DFT results

| Compound | Space group | Case | Functional | Remark | Surface energy [J/m²] |
|---|---|---|---|---|---|
| ordered LiTe0.5S1.5(011) surface | P21/c | - | r2SCAN | - | 0.2 |
| Ag4Ta7(AsF6)F42(100) surface | P1 | - | r²SCAN+D4 | - | 0.1 |
| Ta2CSe2(0001) surface | P-3m1 | - | vdW-DF-cx | - | 0.2 |
| Sb4P3O16Se(001) surface | Cm | - | r²SCAN+rVV10 | - | 0.3 |
| Mg2TiO4 | P4122 | (110) surface | r2SCAN | - | 1.2 |
| Ga3Tc(NO2)4(NO3)16(001) surface | I-4 | - | r²SCAN+rVV10 | perhaps lowered by a distortion | 0.2 |
| SrPd2As2(105) surface | I4/mmm | - | r²SCAN+rVV10 | - | 0.9 |
| dicobalt boride (Co2B) | I4/mcm | (332) facet | r2SCAN | - | 2.8 |
| Pt7Ge(110) surface | Fm-3m | - | r2SCAN | - | 1.6 |
| PdAu2Te6(0001) surface | P-31m | - | optB86b-vdW | - | 0.5 |
| Sm2Pd5Cu5(100) surface | Pmmm | - | r2SCAN | - | 1.5 |
| Y12Cu5Bi(100) surface | Immm | - | r2SCAN | - | 1.0 |
| Ag3BiSe4(20-1) surface | C2/m | - | r²SCAN+rVV10 | - | 0.6 |
| Nd2Au5Zn5(001) surface | Pmmm | - | r2SCAN | - | 1.1 |
| Y15MnO16(O2)8(010) surface | Cm | - | r2SCAN | - | 1.2 |
| Sr4Ti3Nb2O15(01-12) surface | R-3m | - | r2SCAN | may be polar | 1.6 |